Simulation summary

DFT-r2SCAN gives the rhombohedral ScPd4Ga2Al(10-10) surface [R-3m, rhombohedral] (3.8 Å film) a surface energy γ of 1.43 J/m^2.
TM predicts that the tetragonal BaAgCuSb2(100) surface [P4/nmm, tetragonal] (7.1 Å film) (remark: doubtful: it includes the strain energy of another functional's geometry) has a surface energy γ of 0.78 J/m^2.
DFT (LDA) gives the (110) surface of Ru4PdSi5 [P4/mmm] (8.3 Å film) (remark: doubtful: it includes the strain energy of another functional's geometry) a surface energy γ of 1.72 J/m^2.
DFT-PBEsol gives the trigonal Ir5Pd(10-10) surface [P-3m1, trigonal] (7.0 Å film) a surface energy γ of 2.99 J/m^2.